DFT results

DFT-PBEsol gives Pb2ZrTiO6 (PZT 50/50) in R3m an energy relative to the I4mm structure of -0.94 meV/atom.